Calculated properties

1. MnGa2Te3S (#1): r2SCAN+rVV10 magnitude of e²qQ/h at the S site 16.4 MHz, highest nuclear quadrupole resonance frequency of sulfur 8.94 MHz
2. Bi(SO4)F (#62): DFT (r2SCAN) magnitude of e²qQ/h at the S site 2.96 MHz, highest nuclear quadrupole resonance frequency of sulfur 1.63 MHz, EFG V_zz (F) 10.9 ×10²¹ V/m², EFG asymmetry (F) 0.23
3. C22H18N4O2S2 (#2): r2SCAN+rVV10 magnitude of e²qQ/h at the S site 34.2 MHz, highest nuclear quadrupole resonance frequency of sulfur 19.0 MHz
4. Cr2Rh3Zn (Pmmm): DFT (r2SCAN) magnitude of e²qQ/h at the Zn site 3.22 MHz, highest nuclear quadrupole resonance frequency of zinc 0.879 MHz